First-principles data

Q: What does r2SCAN+rVV10 give for KSnAs (P6_3mc, hexagonal)?
A: The square root of the per-axis mean-square displacement (MSD) of K at 298 K is 0.151 Å, the square root of the per-axis mean-square displacement (MSD) of Sn at 298 K is 0.122 Å and the square root of the per-axis mean-square displacement (MSD) of As at 298 K is 0.123 Å.

Q: What does DFT-r2SCAN give for Sr2BiTaO6 (C2/m, monoclinic)?
A: The electronic dielectric constant is 4.99, the real part of the refractive index is 2.23, the birefringence Δn is 0.034, the electronic zero-frequency reflectivity R(0) is 0.146, the electronic polarizability is 20.2 Å³ per formula unit and the highest LO frequency of the IR-active modes is 666 cm^-1.

Task: estimate the HSE06+SOC result for CB electrons in CaSc2O4 (Fd-3m, cubic).
Answer: Seebeck coefficient S at T = 300 K and doping concentration 1e+18 cm⁻³ -531 uV/K, Seebeck coefficient S at T = 300 K and doping concentration 1e+19 cm⁻³ -334 uV/K, Seebeck coefficient S at T = 300 K and doping concentration 1e+20 cm⁻³ -153 uV/K and Seebeck coefficient S at T = 300 K and doping concentration 1e+21 cm⁻³ -42 uV/K

Q: What does DFT-r2SCAN give for AlVO4 (C2/m, monoclinic)?
A: The V–O nearest-neighbor distance is 1.64 Å and the Al–O nearest-neighbor distance is 1.84 Å.

Q: What does HSE06+SOC give for holes in LuCuO2 (R-3m, rhombohedral)?
A: The Seebeck coefficient S at T = 900 K and doping concentration 1e+18 cm⁻³ is 874 uV/K, the Seebeck coefficient S at T = 900 K and doping concentration 1e+19 cm⁻³ is 676 uV/K, the Seebeck coefficient S at T = 900 K and doping concentration 1e+20 cm⁻³ is 477 uV/K and the Seebeck coefficient S at T = 900 K and doping concentration 1e+21 cm⁻³ is 278 uV/K.

Task: estimate the DFT-r2SCAN result for InGeF7 (P2_1, monoclinic) (at 600 K).
Answer: cubic force at classical thermal amplitudes (% of harmonic) 23, 4ph percentage of the scattering rate of heat-carrying modes 20 and percentage contribution of tunneling to thermal conductivity 48

Q: What does DFT-r2SCAN give for BaSrTa2O7 (Immm, orthorhombic) (at 300 K)?
A: The median group velocity of heat-carrying phonons along the direction of lowest thermal conductivity is 2.0 km/s and the κ-weighted median phonon lifetime for transport along the least conductive direction is 24 ps.

Q: What does DFT-r2SCAN give for ZnSi64 (P-43m)?
A: The square root of the per-axis mean-square displacement (MSD) of Zn at 0 K is 0.048 Å and the square root of the per-axis mean-square displacement (MSD) of Si at 0 K is 0.049 Å.